Calculated properties

Crystal, Case, Method, Remark, Result
surface reaction CH3CH(CH3)O(ads) + N2H4(ads) → CH3CH(CH3)OH(ads) + NH2NH(ads) on N/Ti-terminated TiN(100), -, harmonic transition-state theory on r2SCAN+rVV10//rev-vdW-DF2, the same calculation in rev-vdW-DF2 missed its lab check on barriers; a lower minimum lies just before the saddle, "common logarithm of the rate constant of the forward reaction in s⁻¹ per site, at 200 °C and unit coverages 6.9; common logarithm of the rate constant of the forward reaction in s⁻¹ per site, at 300 °C and unit coverages 8.2; common logarithm of the rate constant of the forward reaction in s⁻¹ per site, at 400 °C and unit coverages 9.1"
amorphous Si3N4 with NH2 and NH surface densities of 4.3 and 4.3 nm⁻², "etch step (*N)3Si(NH2) + HF(g) + HF(g) → (*N)2SiF(NH2) + *NH + HF(g) (HF breaking the Si-N back bond, with a second HF as the proton's relay), at the Si atom initially coordinated to four N atoms at 1.72, 1.75, 1.77 and 1.77 Å, breaking the 1.77 Å bond, 1.16 nm² supercell", rev-vdW-DF2//r2SCAN+rVV10, "not checked against measurements; its edge-sharing tetrahedra may be unusually reactive; one patch of a glass that a learned potential made; one site of one small amorphous model; the surface is metastable, as it has a lower form", ΔE_rxn with reactants and products at infinite separation -1.04 eV